r2SCAN+rVV10 run on FePd2O6, palladium-site nickel in a sheet, 1/8 substitution (remark: doubtful: the cells may be in different spin or electronic states, so their differences needn't come from the stated change) finished: substitution energy = -2.60 eV
HSE06 run on L21 TiCu2Al, aluminum-site magnesium, 1/8 substitution finished: substitution energy = 0.94 eV